Computed values

r²SCAN gives cubic MgRhSn in F-43m a bare conduction-electron plasma energy Ep of 6.91 eV, a ħω of the lowest plasmon of 14.68 eV, a −Re(ε)/Im(ε) at a wavelength of 633 nm of 0.82, a solar absorptance of an opaque sample of 28 %, a fraction of daylight transmitted by a 10-nm-thick film of 39 % and a mean interband ε″ (800–2500 nm) of 26.

r²SCAN predicts that tetragonal Ba2Au4Sn3Ge in P-4m2 has a heat of formation of -0.6 eV atom⁻¹.

r²SCAN gives In4Sn in C2/m a DOS(EF) of 0.43 per eV per atom.

r²SCAN predicts that orthorhombic Ca2Ag7 in Cmcm has an atomic volume of 20 Å³/atom.